| formula | space group | functional | density ρ [g/cc] | mean NN distance [Å] | length of lattice vector a [Å] | mean bond length at the Ga site for 12-fold coordination [Å] | mean bond length at the Al site for 12-fold coordination [Å] |
|---|---|---|---|---|---|---|---|
| Mn12AlGa3 | Im-3m | GGA-PBEsol | 8.066 | 2.534 | 7.170 | 2.535 | 2.536 |